## CuAl2 (I4/mcm), nitrogen interstitial (N_i), ground-state configuration, N adjacent to 4 Al, N2 gas as the N reservoir
r2SCAN+rVV10 on rescaled r2SCAN geometries results
remark: not checked against measurements
solution energy (without zero-point energy): -1.56 eV
solution energy (with zero-point energy from r2SCAN): -1.53 eV

## Al3Sc (Pm-3m), silver dopant on a scandium site (AgSc)
PBEsol on r2SCAN geometries results
remark: not checked against measurements
solution energy (against bulk Ag and bulk Sc): 2.77 eV

## Mo2C (Pbcn), interstitial Ni
r2SCAN meta-GGA results
remark: not checked against measurements
solution energy (against bulk Ni): 3.13 eV

## GeS2 in non-crystalline form, one H2 molecule, lowest-energy interstitial site of one cell, centre 3.38 Å from the nearest pristine host atom, shortest contact with the host H···S 3.24 Å
r2SCAN+rVV10 results
remark: not checked against measurements; a learned potential made the glass
solution energy (from the free gas, negative if bound): -0.11 eV
zero-point correction to the solution energy: 0.04 eV